DFT results

| crystal | space group | theory | result | experiment |
|---|---|---|---|---|
| Bi2O3 | Fd-3m | PBE | ΔEf -1.14 eV per atom | Bi2O3 (P21/c): formation enthalpy -570.7 kJ/mol (298 K) |
| TiCuSiP | P4/nmm | r2SCAN | calculated density 5.20 g/cm³; decomposition energy (negative if stable) 69 meV atom⁻¹; crystal binding energy relative to isolated atoms 4.77 eV per atom; electronic DOS g(EF) 0.22 per eV per atom | - |
| silver platinum oxide (AgPtO3) | Cc, no. 9 | r2SCAN | current spin polarization along the optimal direction 0.0 %; largest altermagnetic band splitting 0.00 eV; avg. altermagnetic splitting ΔE_avg 0.000 eV; E(lowest non-altermagnetic order) − E(lowest altermagnetic order) -32.4 meV per magnetic atom | - |
| yttrium molybdenum oxide (Y5Mo2O12) | C2/m, no. 12 | PBE | net magnetic moment μ 0.00 Bohr magnetons per atom | - |
| barium lanthanum scandium oxide (BaLaScO4) | Aem2, no. 39 | PBE | volume 15.8 Å^3/atom | - |
| B1 CaTe | - | r²SCAN+rVV10 | net magnetic moment μ 0.00 Bohr magnetons per atom | - |
| Zr3N2Se2I2 | P-3m1 | r²SCAN+rVV10 | volume 22.7 Å^3/atom | - |
| I6Na2Te | R-3, no. 148 | HSE06 | theoretical Eg^dir 2.67 eV | - |